According to PBEsol+DMFT, ScV2 (P6/mmm) has a largest paramagnetic-state d-shell local moment at long times of 0.346 μB, a maximum instantaneous local moment of a d shell of 1.991 μB and a mass enhancement m*/m of 1.347.